Simulation summary

| formula | case | method | remark | vacuum level on the side the polarization points toward minus that on the opposite side [eV] |
|---|---|---|---|---|
| Pca2_1 HfO2 (101) slab in vacuum (4 cation layers) | bulk P ∥ c, clean slab | r2SCAN on r2SCAN+rVV10 geometries | not checked against measurements; it may have no barrier to the lower form; only metastable | -1.14 |
| Pca2_1 ZrO2 (001) slab in vacuum (8 cation layers) | polar direction [001], H2O taken up on top and bottom (2 each per 27 Å² cell), faces identified by the polarization of the freshly cut slab | LDA on r2SCAN+rVV10 geometries | not checked against measurements; the film left that phase as it relaxed, and what it became depends on the search; sensitive to the arrangement of H | 0.00 |